Computed values

| Compound | Symmetry | Functional | Result |
|---|---|---|---|
| CaAl4Si2O10(OH)2 | Cc | r²SCAN | single-crystal elastic constant C46 0.5 GPa |
| Sc6CuAg5 | Immm | r²SCAN | plasma energy 4.73 eV; vF,rms 4.95 ×10⁵ m/s; λ × ρ0 11.4 ×10⁻¹⁶ Ω m²; smallest intraband plasma frequency 4.60 eV; max. plasma freq. 4.91 eV; ρ0λ along the best axis 10.6 ×10⁻¹⁶ Ω m² |
| Nb2Rh6B | Fm-3m | r²SCAN | unscreened Drude plasma energy 3.46 eV; lowest plasmon excitation energy 11.63 eV; solar absorptance of an opaque sample 40 %; T_vis of a 10 nm film 8 %; average interband dielectric loss factor ε″ over the 800–2500 nm band 38 |
| FeRh6Ti5 | Immm, no. 71 | r²SCAN | iron electric field gradient (Vzz) 2.75 ×10²¹ V/m²; EFG asymmetry parameter η at the Fe site 0.01 |
| BaMgSr6 | Amm2, no. 38 | r²SCAN | E_f 0.01 eV per atom |
| AgIn3Sr4 | P4/mmm, no. 123 | r²SCAN | R(450 nm) 56 %; R(550 nm) 59 %; R(633 nm) 63 %; R(650 nm) 66 % |
| La2Rh3Ru | P6_3/mmc, no. 194 | r²SCAN | E_f -0.55 eV per atom |
| Ca4LaSe5 | I4/mmm, no. 139 | r2SCAN+rVV10 | closest Ca–Se contact distance 2.94 angstrom; closest La–Se contact distance 2.97 angstrom |